amorphous Ga-Zn oxide (Ga:Zn = 1:2), O atom (neighbours Ga at 1.84 Å (which has 4 O), Zn at 1.89 Å (4 O), Zn at 1.94 Å (4 O)), defect-free, quenched sample 5 by r2SCAN ΔSCF (remark: not checked against measurements; a learned potential made the glass) => O 1s chemical shift in binding energy, referenced to the average of all O sites in the defect-free film 0.03 eV
amorphous ternary oxide containing indium and gallium in a mole ratio of 1 to 2, O atom (bonded to 3 Ga; 3.95 Å from the defect) at interstitial H (charge -1; as H on metal; nearest metals Ga at 1.6 Å, In at 2.5 Å, Ga at 2.7 Å, Ga at 2.8 Å and In at 3.5 Å) by LAK on r2SCAN geometries (remark: such values missed their lab check; a learned potential made the glass; usually not the lowest form at this charge; includes a lasting rearrangement of the glass) => nuclear quadrupole coupling constant C_Q of ¹⁷O 3.94 MHz
rock-salt MgO, H-Sc pair (Hᵢ–Sc_Mg), charge +1, spin 1/2, about C3v symmetry, nucleus: Sc with 1 H at 1.93 Å and 6 O at 2.11 to 2.13 Å, part of the defect, 1.93 Å from the atom with the most spin by PBEsol on HSE06 geometries (remark: not checked against measurements; this charge is never the stable one) => e²qQ/h of ⁴⁵Sc 5.24 MHz
V_O defect in the vicinity of the polar-face 4H-SiC/nitrided SiO₂ interface, 5.6 Å into the amorphous SiO2 from interface 1, the Si face, (0001), of 4H-SiC against nitrided SiO2, total charge 0, reaction: Si-Si + H2O → Si-OH + H-Si by RPBE (remark: one path at one site in one model; may include a change elsewhere in the stack; not checked against measurements) => forward barrier height 0.98 eV, reverse barrier 3.05 eV, ΔE_rxn -2.07 eV
reaction Ru(cymene)(tmm)* → Ru(tmm)* + cymene* on Ru(0001) precovered with 7.5 NH per nm², 1.59 nm² cell, cymene: p-cymene, tmm: trimethylenemethane by r2SCAN+rVV10//rev-vdW-DF2 (remark: the same calculation in rev-vdW-DF2 missed its lab check on clean surfaces' barriers; the layer has a lower arrangement that the search missed; the path may rise further; only an estimate, as no saddle converged) => activation energy (E_a) relative to the adsorbed reactant state 0.76 eV, E_a,app (from the gas-phase reactant) -0.42 eV
amorphous ternary oxide containing gallium and zinc in a mole ratio of 1 to 5, Zn atom (bonded to 4 O; 3.95 Å from the defect) at an O vacancy (charge 0; the missing O was bonded to 1 Ga and 3 Zn; nearest metals Zn at 1.4 Å, Zn at 1.8 Å, Zn at 1.9 Å, Ga at 3.0 Å and Zn at 3.4 Å) by LAK on r2SCAN geometries (remark: such values missed their lab check; a learned potential made the glass; includes a lasting rearrangement of the glass) => ⁶⁷Zn NMR quadrupolar coupling parameter C_Q 31.7 MHz
ZrCl₄ on the α-cristobalite SiO₂(101) facet with 4.9 Si–H bonds per nm², molecularly adsorbed at 0.61 per nm² by RPBE-D3//r2SCAN+rVV10 (remark: not checked against measurements) => adsorption energy E_ads (negative = exothermic) -0.30 eV
Mg at the coincidence interface of Cu(111) with two sheets of 2H-MoS2, one solute atom per 1.04 nm², matched at 19:12 surface cells, rotated by 6.6°, MoS2 strained by -0.2% and -0.2% by r2SCAN+rVV10 (remark: not checked against measurements; an idealized interface, with no sites tried inside the MoS2) => lowest segregation energy, referenced to a substitutional site in bulk Cu (negative values favour segregation) -0.30 eV
anatase-type TiO₂ with Ti-site co-doping by 1 Y and 1 V per 16 formula units, most stable arrangement identified, cell fully relaxed at 0 GPa by HSE06 on r2SCAN+rVV10 geometries (remark: the same calculation in r2SCAN+rVV10 missed its lab check; the rutile cell can't hold a distortion that may lower it; these methods wrongly put other TiO2 phases below rutile) => ΔE vs. rutile -84.9 meV per formula unit
reaction PtO(MeCp)* → Pt(MeCp)* + O* on Pt(111) by harmonic transition-state theory on RPBE//rev-vdW-DF2 => log10 of the backward rate constant in site⁻¹ s⁻¹ at 300 °C and unit coverages 1.9
bixbyite In2O3 [Ia-3], C on O's site, charge +3, spin 1/2, about C1 symmetry, nucleus: In with 3 O at 2.01 to 2.32 Å and 1 C at 2.12 Å, with the most spin by r2SCAN on HSE06 geometries (remark: this charge is never the stable one; the isotropic part lacks core polarization) => A_iso(¹¹⁵In) 1156 MHz, ¹¹⁵In dipolar hyperfine coupling T (A∥ = A_iso + 2T) 76.4 MHz
reaction Ni(dmap)2* → Ni(dmap)* + dmap* on Al/Ni-terminated NiAl(110) precovered with 7.3 CH3 per nm², 1.64 nm² cell, dmap: 1-dimethylamino-2-propoxide by harmonic transition-state theory on RPBE//rev-vdW-DF2 (remark: only an estimate, as no saddle converged; may be too fast, as any rise to the separated fragments isn't counted; DFT didn't follow the whole path; the reactant is unbound in this method, so this means little) => base-10 logarithm of the forward reaction rate constant in s⁻¹ at 200 °C -18.7, base-10 logarithm of the forward reaction rate constant in s⁻¹ at 300 °C -13.2, base-10 logarithm of the forward reaction rate constant in s⁻¹ at 400 °C -9.4